{"compound": "Ba5In", "space_group": "P4/mmm", "method": "PBEsol", "computed band-gap energy [eV]": 0.0}
{"compound": "GaAl₄N₂P₃", "space_group": "R3m", "system": "(101̄0) plane strained biaxially by -1.6%", "method": "r2SCAN", "unit-cell parameter c [Å]": 43.47, "crystallographic density Dx [g/cm^3]": 3.099, "average nearest-neighbor distance [Å]": 2.085, "distance from nitrogen to the closest atom in its first coordination shell [Å]": 1.851, "longest N–X distance (X = first-shell neighbor) [Å]": 2.183, "relative change in the (101̄0) interplanar spacing [%]": 1.310}
{"compound": "Co₆NiTa₂V₂", "space_group": "P3m1", "system": "(0001) plane strained biaxially by -4.5%", "method": "r²SCAN+rVV10", "mean atomic volume [Å3/atom]": 12}
{"compound": "Cs2ScI5", "space_group": "P4/mmm", "method": "PET-OMat-S (machine-learned potential)", "mean atomic volume [Å3/atom]": 53}
{"compound": "Sr₂FeZnO₆", "space_group": "Fm3̄m", "method": "PBEsol", "net spin moment [μ_B/atom]": 0.4}
{"compound": "Sr₃V₂Se₇", "space_group": "I4/mmm", "method": "PBEsol", "computed band-gap energy [eV]": 0.0}
{"compound": "Cd₅BeS₃Te₃", "space_group": "Cm", "method": "MACE-MPA-0 (machine-learned potential)", "modulus of rigidity (Hill average) [GPa]": 15.14, "E_VRH [GPa]": 40.59, "ν (Hill average)": 0.341, "longitudinal sound speed in the polycrystalline material [km s⁻¹]": 3.502, "polycrystalline transverse sound velocity [km s⁻¹]": 1.722, "Debye temperature from elastic constants [K]": 188.5}
{"compound": "TlMgSbBr₆", "space_group": "P312", "method": "vdW-DF3-opt2", "reciprocal of the direction-averaged inverse hole effective mass [mₑ]": 1.822}
{"compound": "YCoIn₅", "space_group": "P4/mmm", "method": "BLYP", "average DOS within approximately ±0.2 eV of the Fermi level [states/eV per atom]": 0.450}
{"compound": "ZrTi₂SnS₈", "space_group": "C2/m", "method": "r2SCAN", "mean atomic volume [Å3/atom]": 22}
{"compound": "Hf₆CdBi₂", "space_group": "P6̄2m", "method": "HSEsol", "mean atomic volume [Å3/atom]": 22}
{"compound": "MoNi₅Si₆", "space_group": "P4mm", "method": "r2SCAN", "lowest Γ-point phonon frequency excluding acoustic modes (imaginary reported as negative) [1/cm]": 94.80}